DFT results

With PBEsol, we obtain for interstitial H at the coincidence interface of IrAl(110) with O-terminated α-quartz SiO2(0001) (one solute atom per 1.27 nm², matched at 10:6 surface cells, rotated by 0°, SiO2 strained by 1.4% and -0.6%) (remark: not checked against measurements; an idealized interface, with no sites tried inside the SiO2; the partner has distorted) an E_seg,min (bulk interstitial reference in IrAl, negative = bound) of -2.48 eV.